First-principles data

We ran r2SCAN meta-GGA on PbYGe (Cmcm) and found that its total magnetic moment per atom is 0.00 μB/atom.